{"formula": "GeBi2Te4", "case": "2D sheet, +2% in-plane biaxial strain", "xc": "r2SCAN+SOC", "remark": "doubtful", "workfunction [eV]": 5.3}
{"formula": "Ir4Ti2ZrHfSi4", "sg": "#6", "xc": "RPBE", "D(E) averaged from about 0.4 eV below to about 0.4 eV above E_F [states/eV per atom]": 0.602}
{"formula": "PtTe2", "case": "2D sheet", "xc": "HSE06@PBE", "IP [eV]": 5.0}
{"formula": "Sn3GeSe4", "sg": "Pm", "case": "+1% biaxial strain in the (001) plane, other dimensions held", "xc": "LDA+SOC", "calculated direct band gap [eV]": 0.874}